Calculated properties

DFT-r2SCAN run on KAlSb₄ [#62], (001) facet finished: specific surface energy = 0.5 J/m²
DFT-r2SCAN run on NaInSn₂ [#19], (102) facet finished: specific surface energy = 0.5 J/m²
r2SCAN+rVV10 run on PtTh₃Te₂ [#12] finished: thermal-conductivity-weighted median phonon mean free path at 300 K from r2SCAN BTE calculations = 43.6 nm, four-phonon (4ph) share of scattering among the phonons responsible for heat transport at 300 K from the Peierls–Boltzmann equation in r2SCAN = 6.5 %
DFT-r2SCAN run on SmCuSb2 [P4/nmm], (103) surface finished: work function Φ = 4.2 eV
r2SCAN, with independent particles run on Co₂₁B₆Sb₂ [#225], gap: HSE06 finished: thickness needed to block 193 nm light to OD 3 = 54 nm, film refractive index at 193 nm = 1.84, imaginary part of the film's refractive index at 193 nm = 1.97
r2SCAN+rVV10 run on BiZn₂O₂(AsO₄) [#62] finished: K0 = 113 GPa
DFT-r2SCAN run on LaF₃ [#194], (0001) facet finished: specific surface energy = 0.6 J/m²
an independent-particle absorption spectrum (r2SCAN+rVV10, shifted to G0W0's gap) run on Na₂MgSnTe₄ [#5] finished: calculated blueshift of the optical absorption onset from the electronic band gap = 0.26 eV, birefringence value (Δn) at λ = 589 nm = 0.302, index of refraction at 589 nm = 2.84
DFT-r2SCAN run on Pr₂BiN [#129], (001) facet finished: work function Φ = 3.7 eV
r2SCAN+rVV10 run on RuTeSe [#198], (100) facet finished: specific surface energy = 1.2 J/m²
phonons at Γ and the response to a field (r2SCAN+rVV10) run on Bi₂Te₂S [#166], temperature: 600, bands: hse06, carriers: electrons, doping: 19 finished: low-frequency dielectric constant used as input to AMSET = 59.8, effective POP energy = 23 meV
r2SCAN+U run on CaMg₁₄FeO₁₆ [#47] finished: net magnetic moment μ = 0.0 μ_B/atom
HSE06 with independent particles run on Na₃Mg₂SbS₆ [#12] finished: independent-particle optical dielectric constant from the HSE06 band structure = 5.10, α at 248 nm based on the HSE06 electronic structure = 6.05 per μm
DFT-r2SCAN run on WNi₂ [#71], (015) facet, nonmagnetic calculation finished: work function Φ = 5.1 eV
r2SCAN+U run on CuB4O7 [Cmcm] finished: calculated EP at the smallest direct gap = 0.01 eV, calculated blueshift of the optical absorption onset from the electronic band gap = 0.20 eV, birefringence value (Δn) at λ = 589 nm = 0.164, index of refraction at 589 nm = 1.89
DFT-r2SCAN run on HoMn₆Sn₆ [#191] (remark: 4f levels left out) finished: calculated electronic band gap = 0.0 eV